First-principles data

HfO2 (amorphous, 6.7 surface OH per nm²), surface Hf atom (bonded to 6 O, and to O of the adsorbate; 3.3 Å below the adsorbate-free surface's top heavy atom; one of 2 alike) beside intact adsorbed hexafluoroacetylacetone (enol), coverage 0.84 per nm² / PBEsol ΔSCF on r2SCAN+rVV10 geometries (remark: its lab check passed, but had no case like this; one small patch, and a learned potential made the glass; at best metastable, as a reacted form is lower; a bond of the surface opens; less sure for a transition metal in a compound) / XPS chemical shift of Hf 4f7/2 from the substrate component: 0.44 eV